An O atom (bonded to 1 In and 2 Ga at 1.85 to 2.20 Å) in amorphous InGaZnO4 (defect-free, quenched sample 1) was studied in DFT (r2SCAN) (remark: such values missed their lab check; a learned potential made the glass), where its quadrupole coupling C_Q of ¹⁷O equals 4.55 MHz and its field-gradient asymmetry η equals 0.56.